DFT results

We ran DFT (PBEsol) on Zr₂Ag (I4/mmm, no. 139) (6 GPa) and found that its volumetric change is -4.926 %.
When In₅AlP₆ (P4̄m2, no. 115) (6 GPa) is calculated with DFT (PBEsol), the volumetric change is -7.041 %.